Calculated properties

Calculations on ScRuFe2C in P4/mmm with PBEsol+DMFT yield a maximum dynamically screened moment of a d shell in the paramagnetic state of 0.918 Bohr magnetons and a max. d-shell μ_inst of 1.950 Bohr magnetons.

With HSE, we obtain for the (100) surface of BaIrSnGe in P4/nmm (6.3 Å film) an E_vac − E_F of 2.80 eV.